Simulation summary

[r²SCAN] BaAu4Al4 in I4/m: PDOS(E_F) of barium 5d orbitals per eV per atom of Ba = 0.49, PDOS(E_F) of gold 5d orbitals per eV per atom of Au = 0.032, PDOS(E_F) of aluminum 3p orbitals per eV per atom of Al = 0.13
[r²SCAN] tetragonal InPd₄Hf₃ in P4/mmm: PDOS(E_F) of hafnium 5d orbitals per eV per atom of Hf = 1.10, PDOS(E_F) of palladium 4d orbitals per eV per atom of Pd = 0.28, PDOS(E_F) of indium 5s orbitals per eV per atom of In = 0.037, PDOS(E_F) of indium 5p orbitals per eV per atom of In = 0.37